Computed values

Crystal; Case; Method; Remark; Result
amorphous In-Ga-Zn-O (In:Ga:Zn = 4:1:1); O atom (bonded to 2 In and 1 Ga at 1.84 to 2.09 Å), defect-free, quenched sample 7; LAK on r²SCAN geometries; "such values missed their lab check; a learned potential made the glass"; quadrupole coupling C_Q of ¹⁷O 5.09 MHz
amorphous In-Ga-Zn-O (In:Ga:Zn = 3:1:1); "O atom (bonded to 2 In and 2 Ga; 2.81 Å from the defect) at an O vacancy (charge 0; the missing O was bonded to 1 In and 2 Ga; nearest metals In at 1.4 Å, Ga at 1.8 Å, Ga at 2.3 Å, In at 3.5 Å and In at 3.5 Å)"; r²SCAN; "such values missed their lab check; a learned potential made the glass; it may ionize in a larger cell"; "quadrupole coupling C_Q of ¹⁷O 2.61 MHz; field-gradient asymmetry η 0.47"